DFT results

## (100)-oriented La₂NBi surface [P4/nmm, No. 129], 4.8 Å thick
r2SCAN results
average distance from each atom to its closest neighbor: 2.481 Å
film thickness t from the outermost nuclear positions: 2.652 Å
separation of the closest pair of atoms: 2.224 Å

## (100)-oriented NbZnGa surface [P4/nmm, No. 129], 3.7 Å thick
HSE06 results
WF: 4.1 eV